surface formed by adsorbing 10.6 N per nm² on clean NiSi(010) (Miller indices in the Pnma cell whose shortest axis is b), 1.13 nm² surface cell / rev-vdW-DF2//r2SCAN+rVV10 (remark: a rebuilt layer, which a real surface needn't reach; the starting surface has a lower form) / surface work function 4.83 eV / work function change upon surface modification -0.04 eV
iridium (100) surface, bare before adsorption, with 3.4 × 10¹⁴ Br atoms/cm² adsorbed, 1.18 nm² surface cell / r2SCAN+rVV10 (remark: this method missed its lab check on level shifts) / surface work function 5.08 eV / work function change upon surface modification -0.65 eV
TaP (I4₁md), self-supporting film (orientation (001), thickness 1.14 nm), 8 atomic layers thick, inequivalent surfaces, Ta-terminated top covered by an ordered fluorine overlayer at 9 atoms nm⁻² / RPBE on rescaled r2SCAN geometries (remark: this method missed its lab check on elements' work functions) / mean work function φ (upper and lower surfaces) 5.34 eV
initially bare Rh(111), after adsorbing 4.0 S per nm², 0.75 nm² cell / rev-vdW-DF2//r2SCAN+rVV10 (remark: r2SCAN+rVV10 missed its lab check on level shifts; r2SCAN+rVV10's magnetism here may be an artefact) / surface work function 5.35 eV / work function change upon surface modification -0.09 eV